HSE06-D3(BJ)//r²SCAN+rVV10 predicts that the reaction O-H* + Hf(NMe2)4 → O-Hf(NMe2)3* + HNMe2 (Hf(NMe2)4 = tetrakis(dimethylamido)hafnium) at a full inhibitor layer of hexanethiol (bound by HexSH + OH* → C6H13S* + H2O; 4.2 per nm²), less one molecule per cell, on amorphous HfO₂ surface with an OH density of 6.7 nm⁻² (1.19 nm² surface unit cell) (remark: not checked against measurements; one patch of a glass that a learned potential made; the top may be a constrained point on the way into the layer) has a TS energy relative to separated reactants of 0.62 eV and a transition-state energy difference between the inhibited and uninhibited surfaces (inhibited − uninhibited, each at its best site) of 2.67 eV.